Computed values

compound	space group	case	functional	result
YPd3S4 (100)	Pm-3n	terminated by half a plane of YPd2, with PdS4 beneath	r2SCAN	perpendicular relaxation of the outermost yttrium atoms away from the slab's central plane -0.69 Å; perpendicular relaxation of the outermost palladium atoms away from the slab's central plane -1.08 Å
YPd2Ge (100)	Pnma	Y-terminated, with Ge beneath	r2SCAN	perpendicular relaxation of the outermost yttrium atoms away from the slab's central plane -0.28 Å
Mg6Se5S (111)	C2/m	Mg2Se2-terminated, with Mg2SeS beneath	r2SCAN	perpendicular relaxation of the outermost magnesium atoms away from the slab's central plane -0.27 Å; perpendicular relaxation of the outermost selenium atoms away from the slab's central plane 0.15 Å
SrNiRuO6 (001)	C2	terminated by half a plane of Sr, with 3 O beneath	r2SCAN+U	perpendicular relaxation of the outermost strontium atoms away from the slab's central plane -0.49 Å
InSb-I (100)	-	terminated by half a plane of In, with Sb beneath	r2SCAN+rVV10	perpendicular relaxation of the outermost indium atoms away from the slab's central plane -1.40 Å
Sc5WRu6 (001)	Cmmm	terminated by half a plane of Sc, with 3 Ru beneath	r2SCAN	perpendicular relaxation of the outermost scandium atoms away from the slab's central plane -0.15 Å
Y12Ni6Sn	Im-3	(100) surface, ending in 4 Y over Ni	r2SCAN	perpendicular relaxation of the outermost yttrium atoms away from the slab's central plane -0.17 Å
Ca2CuF8	C2/m	(010) surface, ending in 2 F over Ca2CuF4	r2SCAN	perpendicular relaxation of the outermost fluorine atoms away from the slab's central plane -0.06 Å
BaY4S6 (001)	Cmcm	terminated by half a plane of BaS, with S beneath	r2SCAN	perpendicular relaxation of the outermost barium atoms away from the slab's central plane -0.28 Å; perpendicular relaxation of the outermost sulfur atoms away from the slab's central plane 0.09 Å
demartinite (K2SiF6)	-	(10-10) face, terminated by half a plane of K, with F beneath	r2SCAN	perpendicular relaxation of the outermost potassium atoms away from the slab's central plane -0.32 Å
Ba2Ir2Ga2B (100)	C2/m	Ga-terminated, with Ir beneath	r2SCAN	perpendicular relaxation of the outermost gallium atoms away from the slab's central plane -0.32 Å
SrB2S4 (001)	P21/c	Sr-terminated, with BS beneath	r2SCAN	perpendicular relaxation of the outermost strontium atoms away from the slab's central plane -0.55 Å
MgGa2TeO6 (110)	C2/c	O-terminated, with Ga and O beneath	r2SCAN	perpendicular relaxation of the outermost oxygen atoms away from the slab's central plane -0.16 Å
chalcopyrite BeGeAs2 (001)	-	terminated by half a plane of As, with BeGe beneath	r2SCAN	perpendicular relaxation of the outermost arsenic atoms away from the slab's central plane 0.06 Å
La3MnGa5O14 (10-11)	P321	terminated by half a plane of Ga, with 2 O beneath	r2SCAN+U	perpendicular relaxation of the outermost gallium atoms away from the slab's central plane -0.17 Å
β-Nb2C (0001)	P-31m	terminated by half a plane of C, with 3 Nb beneath	r2SCAN	perpendicular relaxation of the outermost carbon atoms away from the slab's central plane -0.32 Å
Ba8CuIn2 (100)	C2/m	terminated by half a plane of Cu, with Ba beneath	r2SCAN	perpendicular relaxation of the outermost copper atoms away from the slab's central plane -1.02 Å
SrMn(CO3)2 (0001)	R-3	terminated by half a plane of Mn, with CO3 beneath	r2SCAN+U	perpendicular relaxation of the outermost manganese atoms away from the slab's central plane -0.63 Å
LaScSi	I4/mmm	(001) surface, ending in La over Si	r2SCAN	perpendicular relaxation of the outermost lanthanum atoms away from the slab's central plane -0.10 Å
CaPdF4 (100)	I4/mcm	terminated by 2 F, with CaPd beneath	r2SCAN	perpendicular relaxation of the outermost fluorine atoms away from the slab's central plane -0.04 Å
LaPtIn (10-10)	P-62m	terminated by half a plane of LaPtIn, with In beneath	r2SCAN	perpendicular relaxation of the outermost indium atoms away from the slab's central plane 0.15 Å; perpendicular relaxation of the outermost platinum atoms away from the slab's central plane -0.40 Å; perpendicular relaxation of the outermost lanthanum atoms away from the slab's central plane -0.22 Å
A15 Mo3Pt (111)	-	terminated by half a plane of Pt, with 3 Mo beneath	r2SCAN	perpendicular relaxation of the outermost platinum atoms away from the slab's central plane -0.22 Å
alpha-Sr (110)	-	Sr-terminated, with Sr beneath	r2SCAN	perpendicular relaxation of the outermost strontium atoms away from the slab's central plane -0.08 Å
β-ReCl4	P2/c	(011) surface, ending in Cl over Cl, Cl and Cl	r2SCAN+rVV10	perpendicular relaxation of the outermost chlorine atoms away from the slab's central plane 0.03 Å
elpasolite Rb2NaYF6 (100)	-	terminated by half a plane of Rb2F2, with NaYF4 beneath	r2SCAN	perpendicular relaxation of the outermost fluorine atoms away from the slab's central plane 0.09 Å; perpendicular relaxation of the outermost rubidium atoms away from the slab's central plane -0.25 Å
Ba2ZnGe2OS6 (100)	P-421m	S-terminated, with Ba beneath	r2SCAN	perpendicular relaxation of the outermost sulfur atoms away from the slab's central plane -0.30 Å
Hf2NbIn (101)	P4/mmm	terminated by half a plane of Nb, with Hf beneath	r2SCAN	perpendicular relaxation of the outermost niobium atoms away from the slab's central plane -0.34 Å
BaTaS3 (11-20)	P63/mmc	terminated by half a plane of S, with BaTaS beneath	r2SCAN	perpendicular relaxation of the outermost sulfur atoms away from the slab's central plane -0.06 Å
Mo2IrB2 (010)	Pnnm	B-terminated, with Ir beneath	r2SCAN	perpendicular relaxation of the outermost boron atoms away from the slab's central plane -0.21 Å
Ni2CuAl	P4/mmm	(111) surface, ending in Ni2CuAl over Ni2CuAl	r2SCAN	perpendicular relaxation of the outermost copper atoms away from the slab's central plane 0.03 Å; perpendicular relaxation of the outermost nickel atoms away from the slab's central plane -0.08 Å; perpendicular relaxation of the outermost aluminum atoms away from the slab's central plane 0.06 Å
Ba2InTaO6	Fm-3m	(111) surface, ending in half a plane of In over BaO3	r2SCAN	perpendicular relaxation of the outermost indium atoms away from the slab's central plane -0.43 Å
α-MnSO4 (110)	-	O-terminated, with S and 2 O beneath	r2SCAN+U	perpendicular relaxation of the outermost oxygen atoms away from the slab's central plane -0.08 Å